Calculated properties

formula, space group, system, theory, DOS within ~0.2 eV of EF [states/eV per atom], degree of spin polarisation around EF [%], largest atomic spin magnetic moment [Bohr magnetons]
FePd2Ni6(010) slab, C2/m, slab thickness = 7.1 Å, GGA-PBEsol, 1.380, -75.47, 3.139